First-principles data

formula & system & method & remark & electronic energy of the doublet relative to the quartet [eV] \\
\hline
gaseous RhI3⁻ & quartet, anion of: rhodium triiodide & ωB97M-V//ωB97X-D3(BJ) & a ground state's spin is unsure & 0.03 \\
gaseous Ta(SH)⁺ & quartet, cation of: (sulfanyl)tantalum & r2SCAN-D4//ωB97X-D3(BJ) & the doublet is spin-contaminated, so the true gap may differ much & 0.31 \\